Simulation summary

r²SCAN run on Hg₃Ba₃Sb₄ (I4̄3d) finished: density ρ = 7.67 g/cc, decomposition energy (negative if stable) = 36 meV atom⁻¹, cohesive energy per atom = 2.53 eV atom⁻¹